DFT results

Within r2SCAN+D3(BJ), trigonal bismuth monosulfide (P-3m1, #164) (+3.6% shear strain between [1-100] and [0001]) is found to have a mean NN distance of 2.813 Å, a minimum first-shell coordination distance d_min of Bi of 2.726 Å and a maximum first-shell bond length around bismuth of 3.005 Å.